| Formula | Method | Remark | Result |
|---|---|---|---|
| amorphous Sn56Si23In21 oxide | r²SCAN+rVV10 | a learned potential made the glass | κ_min (Cahill-Pohl, 300 K) 0.94 W/m-K; κ_min (Cahill-Pohl, high-T limit) 1.1 W/m-K; speed of sound (longitudinal) 5.10 km/s; shear wave velocity 2.67 km/s |
| amorphous Zr71Ta19Cu10 | r2SCAN | a learned potential made the glass; some cells are partly ordered | density ρ 8.25 g/cm^3 |